{"compound": "KPaAs2", "space_group": "R-3m, No. 166", "method": "DFT-r2SCAN", "calculated lowest direct bandgap [eV]": 1.39}